r2SCAN with HSE06 band edges predicts that a Cu-for-Ga substitution (Cu_Ga) in ordered Ga0.25Al0.75P in P-43m, No. 215 (an ordered alloy) (remark: less sure for a partly filled d or f shell; this method missed its lab check) has a (+1/0) donor level above the valence band of 0.16 eV, a (+1/0) donor level below the conduction band of 2.15 eV, a (0/-1) acceptor level above the valence band of 0.80 eV, a (0/-1) acceptor level below the conduction band of 1.51 eV, a (-1/-2) double acceptor level above the valence band of 1.31 eV and a (-1/-2) double acceptor level below the conduction band of 0.99 eV.
r²SCAN gives a F-for-O substitution (F_O) in wurtzite BeO (net spin 0 μB at charge +1 and 1 μB at charge 0) (remark: one charge is never the lowest (negative U); from an extrapolated curve; such barriers missed their lab check, and real ones can be far lower) a ΔE_b for electron capture, q = +1 (classical, from potential energy curves along the configuration coordinate) of 0.15 eV and a Marcus activation energy for electron capture by the defect in charge state +1 of 0.17 eV.
LAK on r2SCAN geometries gives a Ga atom (bonded to 4 O at 1.84 to 1.90 Å) (the higher in coupling of 2 such) in amorphous In-Ga oxide (In:Ga = 1:5) (defect-free, quenched sample 5) (remark: such values missed their lab check; a learned potential made the glass) a gallium-71 quadrupolar coupling C_Q of -10.1 MHz.
PBEsol ΔSCF on r2SCAN geometries gives the Y–vacancy complex (Y_Zr–V_O) in monoclinic O2Zr (charge +1, on the O site with 3 Zr at 2.05 to 2.16 Å, atom: O with 2 Zr at 2.00 to 2.11 Å and 1 Y at 2.24 Å, 2.2 Å from the defect) (remark: such values missed their lab check) an O 1s XPS chemical shift vs. the equivalent site in the defect-free crystal of 0.18 eV and an O 1s BE shift referenced to the mean over O sites in the pristine host of -0.04 eV.